Simulation summary

Formula & Functional & Remark & Activation barrier from the adsorbed reactant [eV] \\
\hline
elementary step CH$_{2}$NH$_{2}$* → CH$_{2}$* + NH$_{2}$* on TiN(100) with mixed N/Ti termination & rev-vdW-DF2 & this method missed its lab check & 1.54 \\